DFT results

When As1 Hg1 P1 Zn2 in P4mm, no. 99 is calculated with PET-OMat-S (machine-learned potential) (remark: without LO-TO splitting), the ω_max(Γ) is 231 cm-1.
We ran PET-OMAD-S+D3(BJ) (machine-learned potential) on ordered GaTe0.5Se0.5 in P-3m1, no. 164 (+1.2% isotropic strain within the (0001) plane) (remark: without LO-TO splitting) and found that its ω_max(Γ) is 291 cm-1.